Calculated properties

Q: What does r²SCAN+rVV10 give for Ga$_2$AsP(100) [P$\bar{4}$m2] [zincblende (110)] on top of Pb$_2$ZrTiO$_6$(110) [I4mm] [perovskite (100)]?
A: The work of separation is 0.88 J/m², the shortest distance across is 1.87 Å and the interface dipole is 1.29 eV.

Q: What does r²SCAN+rVV10 give for the orthorhombic perovskite-type LaGaO$_3$(120)/AgMg(110) interface (remark: this method failed its lab check)?
A: The work of separation is 1.29 J/m², the work of adhesion (at most twice the metal's surface energy) is 1.29 J/m² and the contact angle is 80 degrees.